DFT results

- LiInO2 [I41/amd]: r2SCAN+rVV10 magnetization M 0.00 μ_B/atom